DFT results

Task: estimate the r2SCAN on r2SCAN+rVV10 geometries result for a surface F atom (bonded to Si, and to Al of the adsorbate; 0.5 Å below the adsorbate-free surface's top heavy atom) beside intact adsorbed AlMe2Cl on (101)-oriented α-cristobalite SiO2 with 4.9 × 10¹⁴ surface F atoms/cm² (coverage = 0.61/nm2).
Answer: initial-state Bader charge of F (no core hole) -0.89 e and Bader charge of F with the core hole (hole charge included) -0.08 e

Task: estimate the r2SCAN on r2SCAN+rVV10 geometries result for an F atom (bonded to C, and to Hf of the surface) of intact adsorbed CF4 on bare monoclinic HfO2(-111) (coverage 0.76 per nm²).
Answer: initial-state Bader charge of F (no core hole) -0.67 e, Bader charge of F with the core hole (hole charge included) 0.05 e and Bader electrons gained by the adsorbate upon core-hole creation (overestimates the charge transfer) 0.07